{"formula": "SrCu₂ZnO₄", "sg": "#123", "xc": "DFT-HSE06", "theoretical energy band gap [eV]": 2.11}
{"formula": "bismuth antimonide (BiSb)", "sg": "#36", "xc": "r2SCAN+D4", "mean atomic volume [Å³ per atom]": 33.6}